Simulation summary

Task: estimate the r2SCAN meta-GGA result for RhAu8 in I4/mmm.
Answer: average volume per atom 17 Å^3/atom

Q: What does HSE06 hybrid DFT give for rhombohedral ordered CdS₀.₆Te₀.₄ in #160?
A: The average volume per atom is 29 Å^3/atom.